First-principles data

Compound & Symmetry & System & Theory & Result \\
\hline
Ir3Si2 & P-3m1 & neutral Ir vacancy, Ir-rich & r2SCAN & E$_f$ 2.10 eV \\
andalusite-type Al$_2$GeO$_5$ & - & missing oxygen atom & r2SCAN, against HSE06's band edges & E$_C$ − E$_D$ of the O vacancy 3.11 eV; ionization energy of the deepest defect level, measured from the nearer band edge 2.59 eV \\
KYHgTe$_3$ & Cmcm & - & HSE06 & calculated minimum direct energy gap 1.64 eV; bandgap calculated with spin–orbit coupling (SOC) 1.39 eV \\
Sc10MgZr5Ru10Ag9 & I4 & - & r2SCAN & V/N 17.6 A^3/atom \\
zinc-blende cadmium(II) selenide & - & neutral missing selenium atom, Se-rich & r2SCAN+rVV10 & E$_f$ 3.00 eV \\
LiSrCdAsS & P-3m1 & - & r2SCAN+rVV10 & shear modulus of elasticity 32 GPa; elastic modulus 79 GPa \\
NaLiZnGeO4 & I-4 & - & r2SCAN+rVV10 & total magnetic moment per atom 0.00 μB per atom \\
RbBaSbO4 & P212121 & - & HSE06 & calculated minimum direct energy gap 4.62 eV; bandgap calculated with spin–orbit coupling (SOC) 4.62 eV \\